Calculated properties

## C-type scandium oxide, Zr replacing Sc, charge -1, on the Sc site with 6 O at 2.08 to 2.16 Å
r²SCAN results
remark: such values missed their lab check, which had only other elements
Sc 2p binding energy shift relative to defect-free bulk in the initial-state approximation (single atom 3.8 Å from the defect centre): -0.38 eV